Simulation summary

ordered Sc0.4Ga0.4In0.2N in Immm, #71 was studied in vdW-DF2 (remark: doubtful: the cell and its end members may not have kept one structure), where its formation energy referenced to the Immm phases of Sc4InN5 and Ga4InN5 equals 17.20 meV atom⁻¹.